Crystal, Space group, Case, Theory, Remark, Result
"(Mg, Zr)-codoped w-AlN with Mg on 8.33% and Zr on 8.33% of cation sites", -, "(0001) film, biaxial strain ε = +3%, one quasi-random cation arrangement in an Al₄₀Mg₄Zr₄N₄₈ cell", r2SCAN+rVV10, this method missed its lab check, "ion-clamped dielectric constant perpendicular to c 4.64; ε∞,∥ 4.88"
MoAl₄, #8, "at the r2SCAN equilibrium geometry, lattice constants ordered c < a < b", r2SCAN + Boltzmann transport with a constant relaxation time, this method missed its lab check on Hall coefficients for a constant mean free path; the mean Hall coefficient's sign depends on the scattering that is assumed; so anisotropic that a polycrystal's value can lie far from the mean, direction-averaged ordinary low-field Hall coefficient RH at 295 K (negative for electrons) -3.22 ×10⁻¹⁰ m³/C